Calculated properties

We ran HSE06 on Hf substituting for Y (next to 4 Al and 4 Zn) in Y4ZnAl3 (space group P4/mmm) (6.25% Hf) and found that its density of electronic states g(E) within roughly 0.4 eV on either side of the Fermi level is 0.408 states/eV per atom.